At the DFT-PBE level, Cd_Ga in CuAu-I ordered In0.5Ga0.5As (1 in every 8 substituted) shows an a of 4.233 Å, a unit-cell edge length c of 6.006 Å, an average of the 4 shortest interatomic distances from the doping site of 2.647 Å and a volume change per atom of 1.023 %.
At the PET-OMAD-S (machine-learned potential) level, ordered Ge0.75Si0.25 (Cm) shows a volume of 22.0 Å3/atom.
At the DFT-PBEsol level, a VSiC2(11-20) slab (R3m) (4.6 Å slab) shows an electron work function of 4.80 eV.
At the DFT (LDA) level, a Heusler SnRh2Mn(110) slab (8.8 Å slab) shows a density of states within about 0.2 eV of the Fermi energy of 0.617 states/eV per atom, a spin polarization near EF of 23.85 % and a highest spin magnetic moment among all atomic sites of 3.771 Bohr magnetons.
At the PET-OMat-S (machine-learned potential) level, Ga2NAs (P3m1) shows a volume of 17.3 Å3/atom.
According to DFT-PBEsol, a neutral N vacancy (2-fold site) in Na2LiN3O6 (Cm) (24-atom cell) has a calculated largest energy gap near the Fermi level of 0.696 eV and a calculated energy of the lowest unoccupied state relative to the highest occupied state of 0.339 eV.
As measured, PbTe (Fm-3m) has a longitudinal speed of sound of 2900 m/s (NaCl type), a transverse speed of sound of 1610 m/s (300 K, ultrasonic pulse-echo) and a Debye temperature of 125 K (cubic, single crystal). According to rev-vdW-DF2, rocksalt PbTe has a longitudinal wave velocity of the polycrystalline aggregate of 3.069 km s⁻¹, a transverse wave speed cT in a polycrystalline solid of 1.789 km s⁻¹ and a θD from elastic constants of 178.9 K.
At the optB88-vdW level, NbTi3N4 (I4/mmm) shows a density of states within about 0.2 eV of the Fermi energy of 0.454 states/eV per atom.
Experiment gives GaP (F-43m) a bulk modulus of 89.3 GPa. According to DFT-PBE, zinc-blende GaP (F-43m) has a bulk elastic modulus of 77 GPa.
According to DFT-PBEsol, a NbNO(110) slab (I41md) (5.6 Å slab) has a valence band maximum below the vacuum level of 6.43 eV.
According to DFT (r2SCAN), the (010) surface of NiSi (Pmmn) (11.4 Å film) has an average nearest-neighbor distance of 2.303 Å, a separation of the film's two opposite outermost atomic planes of 9.728 Å and a shortest interatomic distance of 2.256 Å.
At the DFT-PBEsol level, a TiGeSi(110) slab (F222) (6.3 Å slab) shows a surface energy of 1.86 J m-2.
According to DFT (LDA), Al2Ga4P3SbAs2 (Cm) has a harmonic average of the effective mass of holes over crystal directions of 0.192 m0 and a mixing energy relative to Ga4Al2P3As3 and Ga4Al2P3Sb3 in the Cm structure of 1.482 meV/atom.
At the DFT-PBEsol level, Ti2FeS2Se2 (C2/m) shows an a of 12.42 Å, a b lattice parameter of 3.369 Å, a unit-cell edge length c of 5.819 Å, a D_calc of 5.661 g cm⁻³, an average nearest-neighbor distance of 2.350 Å and an angle β between the conventional lattice vectors a and c of 115.8 °.
In the lab, undoped SiO2 (amorphous, fused silica) shows a band gap of 9.0 eV (298 K). According to DFT (r2SCAN), Ga_Si in low cristobalite (SiO2) (1 in every 8 substituted) has a calculated largest energy gap near the Fermi level of 5.761 eV and a calculated energy of the lowest unoccupied state relative to the highest occupied state of 0.000 eV.
At the DFT-PBE level, a TiYSi(100) slab (P4/nmm) (10.1 Å slab) shows a surface energy of 1.58 J m-2.
At the PBE+D3(BJ) level, a two-dimensional (2D) nanosheet of ordered WS1.5Te0.5 (Pmn21) (number of layers: 2) shows a cleavage energy Ecl of 0.65 J m-2.
According to DFT-PBE, Ag5Eu (P6/mmm) has a highest spin magnetic moment among all atomic sites of 6.782 Bohr magnetons.
According to r²SCAN+D3(BJ), a vanadium atom occupying a titanium lattice site in TiSnS4 (P-3m1) (1 in every 4 substituted) (remark: doubtful) has a total magnetic moment per cell of 1.001 Bohr magnetons.
At the DFT-PBEsol level, Al5Co4Nb2Ti (Pm) shows a D_calc of 6.181 g cm⁻³, an average nearest-neighbor distance of 2.554 Å, an a of 5.366 Å, a b lattice parameter of 3.730 Å, a unit-cell edge length c of 8.529 Å and an angle β between the conventional lattice vectors a and c of 108.0 °.
According to DFT-PBEsol, a sheet of Sn5S7Se3 (remark: doubtful) has a valence band maximum below the vacuum level of 6.22 eV.
At the DFT-PBEsol level, an In2Au4Rb(101) slab (I4/mcm) (6.0 Å slab) shows an electron work function of 3.47 eV.
According to HSE06@PBE, a (11-20)-cut slab of B2NP (slab thickness of about 7 Å, indexed in the ordered cell, P atoms nearest the surface replaced with Sb) has a valence band maximum below the vacuum level of 4.80 eV.
According to RPBE+D3, N substituting for O (site 2 of 4) in CdSn5O6 (Pmm2) (8.33% N) has a density of states within about 0.4 eV of the Fermi energy of 0.112 states/eV per atom.
At the rev-vdW-DF2 level, ordered PtGe0.5Si0.5 (Pmc21) shows a volume of 16.2 Å3/atom.
At the PBE+D3(BJ) level, a two-dimensional (2D) nanosheet of ordered Bi2S1.5Te1.5 (Cm) (1-layer) shows a cleavage energy Ecl of 0.44 J m-2.
At the DFT (LDA) level, a two-dimensional (2D) nanosheet of BiSbSeTe2 (remark: doubtful) shows a CBM depth below vacuum of 4.64 eV.
At the MACE-MPA-0 (machine-learned potential) level, CuCoSbAs (P3m1) shows a lowest zone-center optical phonon frequency (negative if imaginary) of 84.76 cm^-1.
At the PBE+D3(BJ) level, an ordered InP0.6As0.4(100) slab (I-4m2) (4.2 Å slab) shows a valence band maximum below the vacuum level of 5.30 eV.
According to DFT-PBEsol, the (100) surface of MnAs (Pnma) (5.4 Å film) has a density of states within about 0.2 eV of the Fermi energy of 0.672 states/eV per atom, a spin polarization near EF of -22.02 % and a highest spin magnetic moment among all atomic sites of 2.990 Bohr magnetons.
At the DFT-PBEsol level, the (11-20) surface of Al2PSb (R3m) (4.1 Å film) shows a calculated min. direct gap of 1.888 eV.
According to DFT-PBE, a CoF3(10-10) slab (R-3c) (4.4 Å slab) (remark: not the ground state) has a valence band maximum below the vacuum level of 8.27 eV.